When wurtzite ZnO ((0001) film at -3% biaxial strain) is calculated with r2SCAN (remark: the same calculation in r2SCAN+rVV10 missed its lab check), the optical dielectric constant normal to the c-axis is 4.30 and the ion-clamped dielectric constant parallel to c is 4.54.
We ran HSE06 on AlN (wurtzite), Yb content 33.3% of cation sites (fully relaxed Al32Yb16N48 supercell, one special quasi-random structure) (remark: the same calculation in r2SCAN+rVV10 missed its lab check) and found that its optical dielectric constant normal to the c-axis is 4.80 and its ion-clamped dielectric constant parallel to c is 4.96.
When Al0.75Sc0.25N (wurtzite), La content 12.5% of cation sites (fully relaxed Al30Sc12La6N48 supercell, one special quasi-random structure) is calculated with PBEsol (remark: the same calculation in r2SCAN+rVV10 missed its lab check), the optical dielectric constant normal to the c-axis is 6.00 and the ion-clamped dielectric constant parallel to c is 6.21.
When wz-ZnO with 6.25% of the O sites vacant and no compensating defects (fully relaxed Zn48O45 supercell) is calculated with r²SCAN+rVV10 (remark: this method missed its lab check), the optical dielectric constant normal to the c-axis is 4.56 and the ion-clamped dielectric constant parallel to c is 4.65.
When wurtzite AlN:Sc with 25% cation substitution and Sc columns running along the c axis (fully relaxed Al36Sc12N48 supercell) is calculated with LDA (remark: the same calculation in r2SCAN+rVV10 missed its lab check), the optical dielectric constant normal to the c-axis is 5.16 and the ion-clamped dielectric constant parallel to c is 5.39.
We ran PBEsol on magnesium- and silicon-codoped wurtzite GaN, with 12.5% and 12.5% of cation sites occupied, respectively (fully relaxed Ga36Mg6Si6N48 supercell, one special quasi-random structure) (remark: the same calculation in r2SCAN+rVV10 missed its lab check) and found that its optical dielectric constant normal to the c-axis is 5.57 and its ion-clamped dielectric constant parallel to c is 5.78.
We ran LDA on GaN (wurtzite), Gd content 25% of cation sites (fully relaxed Ga36Gd12N48 supercell, one special quasi-random structure) (remark: the same calculation in r2SCAN+rVV10 missed its lab check) and found that its optical dielectric constant normal to the c-axis is 6.52 and its ion-clamped dielectric constant parallel to c is 6.57.
We ran HSE06 on wurtzite AlN with Y on 25% of the cation sites, with the dopants confined to every second basal plane (stress-free, Al36Y12N48 cell) (remark: the same calculation in r2SCAN+rVV10 missed its lab check) and found that its optical dielectric constant normal to the c-axis is 4.87 and its ion-clamped dielectric constant parallel to c is 4.75.
When zinc- and silicon-codoped wurtzite Al0.75Sc0.25N, with 8.33% and 8.33% of cation sites occupied, respectively (fully relaxed Al28Sc12Si4Zn4N48 supercell, one special quasi-random structure) is calculated with HSE06 (remark: the same calculation in r2SCAN+rVV10 missed its lab check), the optical dielectric constant normal to the c-axis is 4.72 and the ion-clamped dielectric constant parallel to c is 4.93.
When AlN (wurtzite), Sc content 8.33% of cation sites ((0001) film, biaxial strain ε = -2%, one quasi-random cation arrangement in an Al44Sc4N48 cell) is calculated with PBEsol (remark: the same calculation in r2SCAN+rVV10 missed its lab check), the optical dielectric constant normal to the c-axis is 4.73 and the ion-clamped dielectric constant parallel to c is 4.99.
We ran LDA on wurtzite ZnO with Be on 8.33% of the cation sites ((0001) film at -1% biaxial strain, one quasi-random Zn44Be4O48 cell) (remark: the same calculation in r2SCAN+rVV10 missed its lab check) and found that its optical dielectric constant normal to the c-axis is 4.65 and its ion-clamped dielectric constant parallel to c is 4.78.
We ran PBEsol on magnesium- and zirconium-codoped wurtzite GaN, with 16.7% and 16.7% of cation sites occupied, respectively ((0001) film, biaxial strain ε = -2%, one quasi-random cation arrangement in a Ga32Mg8Zr8N48 cell) (remark: the same calculation in r2SCAN+rVV10 missed its lab check) and found that its optical dielectric constant normal to the c-axis is 6.22 and its ion-clamped dielectric constant parallel to c is 6.48.
We ran HSE06 on wurtzite-type Al0.75Sc0.25N containing Hf at 12.5% of cation sites and charge-balancing cation vacancies at 4.17% of cation sites (fully relaxed Al28Sc12Hf6N48 supercell, one special quasi-random structure) (remark: the same calculation in r2SCAN+rVV10 missed its lab check) and found that its optical dielectric constant normal to the c-axis is 4.93 and its ion-clamped dielectric constant parallel to c is 5.19.
When Al0.75Sc0.25N (wurtzite), La content 16.7% of cation sites ((0001) film, biaxial strain ε = -3%, one quasi-random cation arrangement in an Al28Sc12La8N48 cell) is calculated with LDA (remark: the same calculation in r2SCAN+rVV10 missed its lab check), the optical dielectric constant normal to the c-axis is 6.30 and the ion-clamped dielectric constant parallel to c is 6.43.
We ran HSE06 on zinc- and titanium-codoped wurtzite AlN, with 16.7% and 16.7% of cation sites occupied, respectively (fully relaxed Al32Zn8Ti8N48 supercell, one special quasi-random structure) (remark: the same calculation in r2SCAN+rVV10 missed its lab check) and found that its optical dielectric constant normal to the c-axis is 4.97 and its ion-clamped dielectric constant parallel to c is 5.21.
When wurtzite-type AlN containing Hf at 6.25% of cation sites and charge-balancing cation vacancies at 2.08% of cation sites ((0001) film, biaxial strain ε = -3%, one quasi-random cation arrangement in an Al44Hf3N48 cell) is calculated with PBEsol (remark: the same calculation in r2SCAN+rVV10 missed its lab check), the optical dielectric constant normal to the c-axis is 4.75 and the ion-clamped dielectric constant parallel to c is 5.03.
We ran r²SCAN+rVV10 on wurtzite AlN with Zn on 8.33% of the cation sites and Si on 8.33% of the cation sites ((0001) film at 0% biaxial strain, one quasi-random Al40Zn4Si4N48 cell) (remark: this method missed its lab check) and found that its optical dielectric constant normal to the c-axis is 4.33 and its ion-clamped dielectric constant parallel to c is 4.54.
We ran LDA on GaN (wurtzite), B content 4.17% of cation sites ((0001) film, biaxial strain ε = -3%, one quasi-random cation arrangement in a Ga46B2N48 cell) (remark: the same calculation in r2SCAN+rVV10 missed its lab check) and found that its optical dielectric constant normal to the c-axis is 5.43 and its ion-clamped dielectric constant parallel to c is 5.89.
We ran PBEsol on wurtzite-type Al0.75Sc0.25N containing Hf at 6.25% of cation sites and charge-balancing cation vacancies at 2.08% of cation sites ((0001) film, biaxial strain ε = 0%, one quasi-random cation arrangement in an Al32Sc12Hf3N48 cell) (remark: the same calculation in r2SCAN+rVV10 missed its lab check) and found that its optical dielectric constant normal to the c-axis is 5.43 and its ion-clamped dielectric constant parallel to c is 5.81.
We ran r2SCAN on Al0.75Sc0.25N (wurtzite), La content 4.17% of cation sites (fully relaxed Al34Sc12La2N48 supercell, one special quasi-random structure) (remark: the same calculation in r2SCAN+rVV10 missed its lab check) and found that its optical dielectric constant normal to the c-axis is 5.02 and its ion-clamped dielectric constant parallel to c is 5.17.
We ran PBEsol on Al0.75Sc0.25N (wurtzite), B content 8.33% of cation sites ((0001) film, biaxial strain ε = -1%, one quasi-random cation arrangement in an Al32Sc12B4N48 cell) (remark: the same calculation in r2SCAN+rVV10 missed its lab check) and found that its optical dielectric constant normal to the c-axis is 5.34 and its ion-clamped dielectric constant parallel to c is 5.57.
We ran r2SCAN on zinc- and titanium-codoped wurtzite GaN, with 25% and 25% of cation sites occupied, respectively (fully relaxed Ga24Zn12Ti12N48 supercell, one special quasi-random structure) (remark: the same calculation in r2SCAN+rVV10 missed its lab check) and found that its optical dielectric constant normal to the c-axis is 6.46 and its ion-clamped dielectric constant parallel to c is 6.67.
We ran PBEsol on wurtzite GaN with Sc on 33.3% of the cation sites ((0001) film at +2% biaxial strain, one quasi-random Ga32Sc16N48 cell) (remark: the same calculation in r2SCAN+rVV10 missed its lab check) and found that its optical dielectric constant normal to the c-axis is 6.35 and its ion-clamped dielectric constant parallel to c is 6.58.
When wurtzite Al0.75Sc0.25N with Ca on 2.08% of the cation sites and Si on 2.08% of the cation sites (stress-free, one quasi-random Al34Sc12SiCaN48 cell) is calculated with LDA (remark: the same calculation in r2SCAN+rVV10 missed its lab check), the optical dielectric constant normal to the c-axis is 5.18 and the ion-clamped dielectric constant parallel to c is 5.43.